[CCSD(T)//ωB97X-D3(BJ)] the gas-phase dissociative ionization e⁻ + SiHFCl2 → SiFCl2⁺ + H + 2 e⁻ (remark: not checked against measurements): 0 K thermochemical limit for the reaction = 12.17 eV
[r²SCAN] amorphous In2O3, In atom (bonded to 6 O; 2.79 Å from the defect) at interstitial H (charge +1; as a hydroxyl; nearest metals In at 2.4 Å, In at 2.4 Å, In at 2.8 Å, In at 2.9 Å and In at 3.3 Å) (remark: such values missed their lab check, which had only other elements; a learned potential made the glass): ¹¹⁵In quadrupolar coupling constant C_Q = -135 MHz, η (EFG) = 0.71
[r2SCAN with HSE06 band edges] B-Nb2O5 [C2/c], Ti on Nb's site (remark: less sure for a partly filled d or f shell; the host's gap is unsure; this method missed its lab check): charge-state transition level (2+/3+) referenced to the VBM = 1.04 eV, charge-state transition level (2+/3+) under the CBM = 3.02 eV, charge-state transition level (−/2+) referenced to the VBM = 1.11 eV, charge-state transition level (−/2+) under the CBM = 2.95 eV
[harmonic transition-state theory on RPBE//rev-vdW-DF2] decomposition of surface-bound cyclo[CH(SiH2)CHCHCHCH] to surface cyclopentadienyl and surface SiH2 on CoSi(100) terminated by both Co and Si: log10 of the forward rate constant in s⁻¹ at 200 °C = 6.4, log10 of the forward rate constant in s⁻¹ at 300 °C = 7.7, log10 of the forward rate constant in s⁻¹ at 400 °C = 8.7, log10(k_rev/s⁻¹) at 300 °C, per site at unit coverages = 8.4
[LDA] tetragonal P42/nmc HfO2 with Te substituting 12.5% of the cations, relaxed lattice parameters and positions (zero stress), one Hf28Te4O64 SQS, no configurational averaging (remark: the same calculation in r2SCAN+rVV10 missed its lab check; the tetragonal cell is distorted, and is tetragonal only on average): average low-frequency dielectric constant at constant strain = 43.7, lowest principal low-frequency permittivity at constant strain, electronic plus ionic = 23.5, intermediate principal static κ at fixed strain = 36.9, highest principal static relative permittivity at constant strain = 70.8
[B2GP-PLYP-D3(BJ)//ωB97X-D3(BJ)] gaseous FeO⁺, sextet, cation of: iron monoxide (remark: the quartet is spin-contaminated, so the true gap may differ much): electronic energy of the quartet relative to the sextet = 0.69 eV
[ωB97M-V/C-PCM//B3LYP-D4] the aqueous reaction NH2OH + Mo(O)2(OH)(OMo(O)2(OH)) → Mo(O)2(OH)(ONH2) + Mo(O)2(OH)2, undissociated molecules at 1 mol/L in pure water, no explicit solvent (remark: checked against only a few measurements): G(products) − G(reactants) at 25 °C = -34.0 kJ mol⁻¹
[HSE06 on r2SCAN+rVV10 geometries] a free-standing (001) film of 6 cation layers cut from polar orthorhombic (Pca21) ZrO2, polar axis c, with 4 H2O taken up on each face and 1 × (H⁺ taken off on the positive face and H⁺ added on the negative face) per 27 Å² cell (remark: not checked against measurements; rough, as the bare film leaves this phase): E_ads(H2O) per cell vs. the bare slab (negative = favourable) = -7.264 eV